Q: What does r2SCAN+rVV10 give for layered hexagonal (held flat) BeO with Zn on 25% of the cation sites (stress-free, one quasi-random Be36Zn12O48 cell) (remark: not checked against measurements)?
A: The energy relative to the wurtzite-type (B4) structure is 264.3 meV per formula unit.

Q: What does DFT (r2SCAN) give for an O atom (bonded to 3 In and 1 Zn; 2.87 Å from the defect) at an O vacancy with one H 2.4 Å away (charge -1; as H on metal; the missing O was bonded to 2 In, 1 Ga and 1 Zn; the metals nearest to the vacant site are In at 1.5 Å, In at 1.8 Å, Zn at 2.6 Å, Ga at 2.9 Å and Zn at 3.7 Å) in a-InGaZnO (In:Ga:Zn = 5:1:3) (remark: not checked against measurements; a learned potential made the glass; it may ionize in a larger cell; metals trap two of the electrons, and in HSE06 such forms are almost never as stable as charge +1; without the cell's charged background, about 0.2 eV higher per unit of positive charge; with the core hole its sign may differ)?
A: The initial-state O 1s core-level binding energy shift relative to the O average in the defect-free film is -0.10 eV and the initial-state O 1s core-level shift (CLS) from the same atom's binding energy in the pristine structure is -0.09 eV.

Task: estimate the PBEsol ΔSCF on r2SCAN+rVV10 geometries result for a surface Al atom (bonded to 5 O, and to O of the adsorbate; 1.7 Å below the adsorbate-free surface's top heavy atom) beside intact adsorbed MeOH on hydroxylated α-Al₂O₃(11̄02) substrate with 4.1 × 10¹⁴ terminal and 4.1 × 10¹⁴ bridging OH groups per cm² (θ = 0.82 nm⁻²) (remark: its calibration, in a metal, may not carry over).
Answer: Al 2p3/2 BE (vs. E_vac of the adsorbate-free surface, one-point calibration to experiment) 78.92 eV

Task: estimate the DFT (r2SCAN) result for MgZnO2 (Pmc21) with Nb on 3.12% of the Mg sites (6.6×10²⁰ cm⁻³) (ordered alloy, periodic array of neutral dopants, at the undoped r2SCAN lattice, no spin-orbit coupling) (remark: not checked against measurements).
Answer: band velocity at the Fermi surface normalized to the undoped band's (corrected for the dopant array's band folding) 0.99, Bloch character of the unfolded band at the Fermi energy 98 %, Nb-derived fraction of the band at the Fermi level E_F 1.2 % and pre-doping band weight on the replaced atom at E_F 0.3 %

Task: estimate the HSE06-D3(BJ)//r2SCAN+rVV10 with a ωB97M-V cluster correction result for the reaction O-H* + Ge2H6 → O-GeH3* + GeH4 (first ligand exchange; GeH3 = germyl) on α-cristobalite SiO₂(101) at a hydroxyl coverage of 4.9 nm⁻² (one OH per silanol Si) (simulation cell of area 1.63 nm²) (remark: not checked against measurements).
Answer: ΔE_ads of the pre-reaction complex (negative when bound) -0.42 eV, energy of the separated products relative to the separated reactants -0.11 eV, net energy change for adsorption plus surface reaction, starting from separated reactants and excluding product desorption -0.39 eV and desorption energy E_des of the gaseous product 0.27 eV

Q: What does DFT (PBEsol) give for Mg_3/W₂N(001), tetragonal β-Mo₂N prototype, unterminated (most stable cluster geometry obtained, surface reaction not included) (remark: the same calculation in r2SCAN+rVV10 missed its lab check; the surface is metastable, as it has a lower form)?
A: The average adatom–adatom binding energy per atom of the cluster, isolated-adatom reference (positive = attractive) is 0.19 eV, the energy required to detach a single atom from the cluster onto the bare surface as an isolated adatom is 0.38 eV, the formation energy per metal atom (reference: bulk metal) is -0.56 eV and the binding energy per atom relative to free atoms (positive = bound) is 2.28 eV.

Task: estimate the optB88-vdW on rev-vdW-DF2 geometries result for an ordered monolayer of the phosphonic acid C10H6F17O3P (R-PO(OH)2 → RPO3H* + ½ H2, R = 1H,1H,2H,2H-perfluorodecyl) on bare θ-TaN(0001), ending in Ta (remark: not checked against measurements; the uncoated surface has a lower, rebuilt form; a small difference, which magnifies errors; at one density or more, a packing that reacted further is lower, so the layer may not last).
Answer: ΔE per added molecule (2.69 → 3.36 molecules/nm², ΔE < 0 favorable) -3.8 eV

Task: estimate the LC-ωPBE-D3(BJ)/SMD//B3LYP-D4 result for the aqueous cleavage of the Ge-Ge bond of GeH(GeH₃)₂-GeH₃ (a cluster model of germanium) by HF with H₃O⁺ (+3 explicit H2O, [etchant] = 1 mol/L, preassociated, dissociative) (remark: this method missed its lab check; no saddle was found, so a constrained structure stands in for it).
Answer: Gibbs free energy ΔG at 25 °C of the second transition state, in which the Ge–F bond forms and hydrogen is transferred, referenced to infinitely separated reactants 134.4 kJ mol⁻¹